With ωB97M-V/SMD//B3LYP-D4, we obtain for the aqueous cleavage of the Si-N bond of Si(NHSiH3)2(NH2)-NH2 (a cluster model of silicon nitride) by OH⁻ with N(CH3)4⁺ (3 further explicit waters, etchant at 1 mol/L, its parts already together, associative path) (remark: this method missed its lab check; ωB97M-V's Si-N barriers are far below those from measured etch rates) a largest free energy barrier at 25 °C measured from the reactants or any preceding minimum of 50.1 kJ/mol and a common logarithm of the transition-state theory (TST) rate per bond per second with 1 molar pre-associated etchant at 25 °C of 4.0.

With ωB97M-V/SMD//B3LYP-D4, we obtain for the B-O bond of BF2-OSi(OH)3 (model cluster of borosilicate glass) cleaved in water by HF with added HCl (3 further explicit waters, etchant at 1 mol/L, its parts already together, an alternative to the lowest path found, associative path) (remark: this method missed its lab check; rough, as a constrained structure stands in for a saddle) a largest free energy barrier at 25 °C measured from the reactants or any preceding minimum of 70.6 kJ/mol.

With ωB97M-V/C-PCM//B3LYP-D4, we obtain for water attack on the Si-O bond of Si(OH)2F-OH, assisted by H3PO4, in aqueous solution (3 further explicit waters, etchant at 1 mol/L, associative path) (remark: this method missed its lab check) a largest free energy barrier at 25 °C measured from the reactants or any preceding minimum of 62.8 kJ/mol and a log₁₀(k_TST/s⁻¹) per bond (25 °C, [etchant] = 1 M) of 1.8.

With ωB97M-V/C-PCM//B3LYP-D4, we obtain for the aqueous cleavage of the Si-H bond of Si(OH)-H on an edge of a ten-atom cage cut from silicon and capped with H, as on a (100) face (a cluster model of silicon) by water (helped by NH3) (3 further explicit waters, etchant at 1 mol/L, an alternative to the lowest path found, associative path) (remark: this method missed its lab check) a largest free energy barrier at 25 °C measured from the reactants or any preceding minimum of 80.4 kJ/mol.

With DLPNO-CCSD(T)/CBS//B3LYP-D4 plus ωB97M-V/SMD solvation, we obtain for the cleavage of the Si–O bond by aqueous F⁻ in the Si(OSiH3)F2-OSiH3 cluster model of SiO2 (no further explicit waters, etchant at 1 mol/L, associative path) (remark: this method missed its lab check; rough, as its top isn't a saddle; with so few waters the barrier may be far off) a largest free energy barrier at 25 °C measured from the reactants or any preceding minimum of 115.6 kJ/mol and a log₁₀(k_TST/s⁻¹) per bond (25 °C, [etchant] = 1 M) of -7.5.

With DLPNO-CCSD(T)/CBS//B3LYP-D4 plus ωB97M-V/SMD solvation, we obtain for Al-P bond breaking by HF(aq) in AlP modeled as an Al(OH)2(H2O)-PH2 cluster (3 further explicit waters, etchant at 1 mol/L, a path on which the metal first binds the new group) (remark: this method missed its lab check; the metal has fewer neighbors than in many solids, so may react far more easily than its film; the metal may hold too few waters; ωB97M-V's barriers on metals are below measured ones) a largest free energy barrier at 25 °C measured from the reactants or any preceding minimum of 47.9 kJ/mol and a log₁₀(k_TST/s⁻¹) per bond (25 °C, [etchant] = 1 M) of 4.4.

Calculations on the aqueous reaction of water with the InP model cluster In(OH)2(H2O)-PH2 that breaks the In–P bond (no further explicit waters, etchant at 1 mol/L, hydrolysis) with ωB97M-V/C-PCM//B3LYP-D4 (remark: this method missed its lab check; the metal has fewer neighbors than in many solids, so may react far more easily than its film; the metal may hold too few waters; ωB97M-V's barriers on metals are below measured ones) yield a largest free energy barrier at 25 °C measured from the reactants or any preceding minimum of 106.4 kJ/mol and a common logarithm of the transition-state theory (TST) rate per bond per second in pure water at 25 °C of -5.8.

Calculations on Si–N bond cleavage by aqueous OH⁻ in the silicon nitride cluster model Si(OH)3-NHSiH3 (2 further explicit waters, etchant at 1 mol/L, an alternative to the lowest path found, associative path) with r2SCAN-D4/SMD//B3LYP-D4 (remark: this method missed its lab check; ωB97M-V's Si-N barriers are far below those from measured etch rates) yield a largest free energy barrier at 25 °C measured from the reactants or any preceding minimum of 54.2 kJ/mol.

Calculations on NH2O⁻-mediated Si–O bond scission in the SiO2 model cluster Si(OSiH3)3-OH in water (3 further explicit waters, etchant at 1 mol/L, associative path) with ωB97M-V/SMD//B3LYP-D4 (remark: this method missed its lab check) yield a largest free energy barrier at 25 °C measured from the reactants or any preceding minimum of 83.3 kJ/mol, a log₁₀(k_TST/s⁻¹) per bond (25 °C, [etchant] = 1 M) of -1.8 and a log10 k_Eyring (second order, per bond, k in L mol⁻¹ s⁻¹, dilute limit, 25 °C) of 3.6.

Calculations on Ge–O bond cleavage in GeH(SiH3)2-OH (a cluster model of SiGe) by HF together with H3O⁺ in aqueous solution (3 further explicit waters, etchant at 1 mol/L, its parts already together, associative path) with ωB97M-V/SMD//B3LYP-D4 (remark: this method missed its lab check; rough, as its top isn't a saddle) yield a largest free energy barrier at 25 °C measured from the reactants or any preceding minimum of 11.1 kJ/mol and a common logarithm of the transition-state theory (TST) rate per bond per second with 1 molar pre-associated etchant at 25 °C of 10.8.

Calculations on Ge–Ge bond scission by HF2⁻ in water for the germanium model cluster Ge(OH)2F–GeH3 (3 further explicit waters, etchant at 1 mol/L, associative path) with ωB97M-V/SMD//B3LYP-D4 (remark: this method missed its lab check; B3LYP-D4 and ωB97M-V disagree, so the saddle may be misplaced; ωB97M-V's barriers for Ge and SiGe are far above those from measured etch rates) yield a largest free energy barrier at 25 °C measured from the reactants or any preceding minimum of 132.4 kJ/mol, a log₁₀(k_TST/s⁻¹) per bond (25 °C, [etchant] = 1 M) of -10.4 and a log10 k_Eyring (second order, per bond, k in L mol⁻¹ s⁻¹, dilute limit, 25 °C) of -10.4.

With ωB97M-V/SMD//B3LYP-D4, we obtain for the aqueous oxidation of the Si-Si bond of SiH2-SiH2 in the ring SiH2(SiH2)4 (a cluster model of amorphous silicon) by peracetic acid (3 further explicit waters, etchant at 1 mol/L, multistep oxidation) (remark: this method missed its lab check) a largest free energy barrier at 25 °C measured from the reactants or any preceding minimum of 105.2 kJ/mol, a log₁₀(k_TST/s⁻¹) per bond (25 °C, [etchant] = 1 M) of -5.6 and a log10 k_Eyring (second order, per bond, k in L mol⁻¹ s⁻¹, dilute limit, 25 °C) of -5.6.